DFT results

antipolar Pbca HfO2 (001) slab in vacuum (6 cation layers), indexed on a 10.0 × 5.2 × 5.0 Å cell, bare, doped with 2 Gd for Hf and 1 O vacancy per 52 Å² cell, dopants in the middle layers by r2SCAN+rVV10 (remark: not checked against measurements) → site-averaged gadolinium effective coordination number 6.9, average Gd–ligand distance in the first coordination shell 2.297 Å, average Bader charge on the gadolinium atoms 2.12 e, min. Gd–Gd pair distance 4.01 Å, minimum distance between Gd and the oxygen vacancy 2.14 Å, change in bond vectors far from the dopant atoms (mean) 0.16 Å